First-principles data

| Crystal | Space group | Method | r2SCAN+U Reuss bulk modulus BR at 300 K [GPa] |
|---|---|---|---|
| LaNiO₄ | P-1 | r²SCAN+U, Reuss's bound at 300 K | 103.8 |